Crystal; Case; Method; Remark; Result
Co_3 on bare Si(100)-p(2×2) with tilted (buckled) dimers; best structure from the search, no reaction with the substrate; GGA-PBEsol; "the same calculation in r2SCAN+rVV10 missed its lab check; an atom lies within the surface; rests on an intact structure that is metastable against reacting with the surface; a cluster changed between flat and heaped in this method; the flat form isn't level"; "formation energy per atom with respect to bulk metal 0.21 eV; E_b/n relative to isolated gas-phase atoms (positive = bound) 5.61 eV"
cluster of 6 Ru atoms on α-cristobalite SiO₂(101) with 4.9 surface F per nm²; best structure from the search, no reaction with the substrate; GGA-PBEsol; "the same calculation in r2SCAN+rVV10 missed its lab check; rests on an intact structure that is metastable against reacting with the surface"; "formation energy per atom with respect to bulk metal 3.23 eV; E_b/n relative to isolated gas-phase atoms (positive = bound) 4.54 eV; reaction energy for dissociation into adsorbed fragments of 4 and 2 atoms 7.29 eV; reaction energy for dissociation into adsorbed fragments of 3 and 3 atoms 6.93 eV"
a 2-atom Pd cluster on bare TiN(100); lowest form found, unreacted with the surface; r2SCAN+rVV10; "this method missed its lab check; this method wrongly makes the bulk metal magnetic"; formation energy per atom with respect to bulk metal 1.28 eV